surface reaction COOH_ads → CO2_ads + H_ads on Rh(211) with 5.6 × 10¹⁴ cm⁻² of preadsorbed CO, cell cross-section 1.07 nm^2 | optB88-vdW//rev-vdW-DF2 (remark: the same calculation in rev-vdW-DF2 missed its lab check on clean surfaces' barriers; the barrier may be too high, as the path starts above the reactants' lowest state; it binds differently on the clean surface) | change in transition-state energy from the clean surface, with both energies relative to the gas 0.26 eV
cleavage of Si2Cl6* to 2 SiCl3* on Ni/Si-terminated NiSi(111) at 6.9 CO nm⁻² precoverage, cell cross-section 1.16 nm^2 | rev-vdW-DF2 (remark: this method missed its lab check on clean surfaces' barriers; the surface itself rearranges; only an estimate, as no saddle converged; the clean surface's value is doubtful; it binds differently on the clean surface) | change in transition-state energy from the clean surface, with both energies relative to the gas 1.80 eV
reaction Ru(chd)(CO)3* → Ru(chd)(CO)2* + CO* on Ru(10-15) precovered with 5.9 NH per nm², 1.69 nm² cell, chd: 1,3-cyclohexadiene | optB88-vdW//rev-vdW-DF2 (remark: the same calculation in rev-vdW-DF2 missed its lab check on clean surfaces' barriers; the layer rearranges into a higher form than its reference, and a lower one may exist; the search may have missed a lower arrangement of the layer; the clean surface was searched harder than the layer; it binds differently on the clean surface) | change in transition-state energy from the clean surface, with both energies relative to the gas 1.19 eV
the reaction TiCpCl3* → TiCpCl2* + Cl* on Al-terminated γ-TiAl(110) precovered with 7.3 CH3 per nm², 1.37 nm² cell | rev-vdW-DF2 (remark: this method missed its lab check on clean surfaces' barriers; the surface itself rearranges; counts from the reactant's rearranged layer; the clean surface's value is doubtful) | change in transition-state energy from the clean surface, with both energies relative to the gas 0.99 eV